Calculated properties

At the optB86b-vdW on r2SCAN geometries level, Ir migration by the vacancy mechanism in TiN [Fm-3m] (on Ti's site, paired with a vacancy of Ti) (remark: not checked against measurements) shows a vacancy–solute binding energy, positive for attraction of 0.39 eV. According to r2SCAN-D4//ωB97X-D3(BJ), gas-phase ligand exchange between TiHCl3 and AlH3 to form TiH2Cl2 and AlH2Cl (remark: not checked against measurements) has a ΔH_rxn at 298 K of 41.4 kJ mol⁻¹. At the binary-encounter-Bethe (BEB) theory on G0W0 levels//ωB97X-D3(BJ) level, gaseous GeCl2(NH2) (name: amidodichlorogermanium) (remark: not checked against measurements) shows an electron kinetic energy at the ionisation cross-section peak (E_peak) of 68 eV. At the r2SCAN on HSE06 geometries level, the boron–titanium complex (B_Mg–Ti_Mg) in B1 MgO (charge +1, spin 1, about C1 symmetry, nucleus: O with 5 Mg at 2.05 to 2.13 Å and 1 Ti at 2.20 Å, 2.2 Å from the atom with the most spin) shows an e²qQ/h for ¹⁷O of -0.44 MHz and a Voronoi atomic spin population ρ of 0.048 electrons. At the r2SCAN + T-matrix and Boltzmann transport level, carbon substituting for oxygen (C_O) in zincite (ZnO) (q = +4, C relaxed off-site to a vacancy–interstitial-like geometry, no electron–phonon scattering, defect density 1e20 cm⁻³) (remark: this method missed its lab check on dopants that give free carriers; the defect's scattering is probably a little low; rough, as an atom is too loosely held to be harmonic) shows an average inverse relaxation time for phonon-defect scattering at 1.5 THz (force-constant change ΔK only) of 99 ns⁻¹, an average inverse relaxation time for phonon-defect scattering at 2 THz (force-constant change ΔK only) of 150 ns⁻¹, an average inverse relaxation time for phonon-defect scattering at 3 THz (force-constant change ΔK only) of 160 ns⁻¹ and an average inverse relaxation time for phonon-defect scattering at 4 THz (force-constant change ΔK only) of 150 ns⁻¹. According to harmonic transition-state theory on optB88-vdW//rev-vdW-DF2, the reaction CH3NH2* → CH3* + NH2* on Al/Cu-terminated η2-CuAl(001) (axes b < c < a) (remark: the same calculation in rev-vdW-DF2 missed its lab check on barriers) has a log10 of the forward rate constant in s⁻¹ at 200 °C of -4.9, a log10 of the forward rate constant in s⁻¹ at 300 °C of -1.7, a log10 of the forward rate constant in s⁻¹ at 400 °C of 0.5, a lg(k_rev/s⁻¹) at 300 °C, site-normalised, unit coverages of -12.6 and a base-10 logarithm of the reactive sticking coefficient at 300 °C of -6.8. At the RPBE level, Ag substituting for Al at the Σ5 (310)[001] symmetric tilt grain boundary in L12 Al3Sc (one solute atom per 1.06 nm²) (remark: not checked against measurements) shows a segregation energy at the most stable site, relative to a substitutional site in bulk Al3Sc (negative = favorable segregation) of -0.43 eV. At the r²SCAN level, P on W's site in amorphous Ta40W35Si25 (mean over sites) (remark: not checked against measurements; a learned potential made the glass; only 2 sites gave a value) shows a substitutional formation energy referenced to bulk P and bulk W of -0.45 eV. At the rev-vdW-DF2 level, the band of the symmetric Mo-Si stretch of SiH bonded to three Mo (one mode per cell) at the reacting site after the step SiH3(NiPr2) → SiH3* + NiPr2* on bare Mo(110) surface (in-plane cell area of 1.1 nm²) (remark: not checked against measurements; the product may have lower forms) shows an absolute IR intensity A per cell (E-field perpendicular to the surface) of 0.7 km/mol. According to DD-PBE0, O vacancy in amorphous Sn–Zn–O with a cation ratio Sn:Zn of 1:2 (remark: a learned potential made the glass; leaves out levels buried in the valence band; some of its traps are shallow in r2SCAN, and may ionise in a larger cell) has a site-to-site standard deviation of the filled Kohn-Sham defect level, q = 0 of 0.37 eV. According to ωB97M-V/C-PCM//B3LYP-D4, the aqueous cleavage of the Si-H bond of Si(SiH3)(OH)2-H (a cluster model of silicon) by HF with H3O⁺ (3 further explicit waters, etchant at 1 mol/L, its parts already together, associative path) (remark: this method missed its lab check; the change with temperature is unreliable) has a per-bond log10 TST rate (rate in s⁻¹) for 1 M preassociated etchant at T = 80 °C of 0.3. At the rev-vdW-DF2 level, an ordered monolayer of the sulfonic acid C18H38O3S (R-SO3H → RSO3* + ½ H2, R = octadecyl) on pristine Ta(110) (surface density 3.72 molecules per nm², 2 in each cell) (remark: not checked against measurements) shows a monolayer formation energy per molecule from the uncoated substrate and the vapor (negative values favorable) of -3.95 eV, an area-normalised energy of reaction between the uncoated substrate and the vapour (negative when exothermic) of -14.7 eV/nm² and a substrate workfunction (WF) before SAM deposition of 4.98 eV.